Calculated properties

When Si-for-Al substitution at the Σ9 (221)[1-10] STGB of CsCl-type RuAl (1 solute atom per 0.80 nm²) is calculated with DFT (PBEsol) (remark: not checked against measurements), the Rice-Wang change in the work of separation per solute atom (negative if embrittling) (solute left where the cleavage finds it) is 0.35 eV.
We ran r2SCAN+rVV10 on wurtzite ZnO containing 8.33 at.% calcium relative to total cations ((0001) film, εxx = εyy = +1%, single SQS cell (Zn44Ca4O48)) (remark: this method missed its lab check) and found that its optical permittivity perpendicular to c is 4.23 and its optical permittivity along c is 4.25.